tetragonal Bi2Sr5O2 (space group P4/mmm, #123), Bi–Sr exchange defect, charge: 0 | r2SCAN+rVV10 | formation energy of a pair of neighbouring anti-site defects 6.82 eV
monoclinic magnesium metavanadate(100) slab (space group C2/c, #15), O termination above O, V and O, from the bulk band edges | r2SCAN meta-GGA | electron affinity χ 6.46 eV
orthorhombic calcium gallium sulfide (space group Fddd, #70), Ga vacancy defect, 32h position, fractional coordinates 0.09, 0.3, 0.25, optimal growth conditions for forming this defect | r2SCAN with HSE06 band edges (remark: further charges may be stable) | formation energy (charge -3, Fermi level at VBM) 8.10 eV
yavapaiite-type BaHfP2O8, Cl on the O site, Wyckoff 4i, at 0.31 0 0.9 in direct coordinates | r2SCAN with HSE06 band edges | photoluminescence linewidth at 300 K for recombination of a valence-band hole with the defect in charge state -1 0.90 eV
α-neptunium(100) slab, half a layer of Np termination above Np and Np | r2SCAN meta-GGA | workfunction 3.25 eV
orthorhombic Ta3LaSr2O11(100) slab (space group Immm, #71), Ta3LaSr2O11 termination above Ta3LaSr2O11, from the bulk band edges | r2SCAN meta-GGA | IP 5.48 eV
AlTaO4 (space group C2/m), Al and Ta on each other's sites, charge: 0 | r2SCAN meta-GGA | formation energy of a pair of neighbouring anti-site defects 2.16 eV
andalusite (Al2SiO5), antisite Al on the Si sublattice | r2SCAN with HSE06 band edges | no. of unpaired electrons for defect charge +1 0.00 | no. of unpaired electrons for defect charge 0 1 | no. of unpaired electrons for defect charge -1 0.00
tetragonal Mg3CaSiN4 (space group I4_1/a, #88), Al on the Si site | HSE06 hybrid DFT (remark: further charges may be stable) | acceptor level (−/0) above Ev 0.56 eV | acceptor level (−/0) below Ec 3.14 eV
Ti2IBrCl2 (space group Pmn21) | r2SCAN+U+rVV10 | calculated bandgap 2.08 eV
monoclinic hafnium(IV) oxide (space group P2_1/c, #14), Y–Lu complex (Y(Hf)–Lu(Hf)) | HSE06 hybrid DFT | pair binding energy (energy cost of separating the pair) for Lu(Hf)[0] + Y(Hf)[0] ⇌ (Lu(Hf)-Y(Hf))[0] 1.09 eV | pair binding energy (energy cost of separating the pair) for Lu(Hf)[−] + Y(Hf)[−] ⇌ (Lu(Hf)-Y(Hf))[2−] -0.19 eV
tetragonal Ga3CuAs2Te2 (space group P-4m2, #115), Cr on the Cu site, under the most favorable growth conditions for the defect | r2SCAN+rVV10 with HSE06 band edges | formation energy (charge 0, Fermi level at VBM) 1.17 eV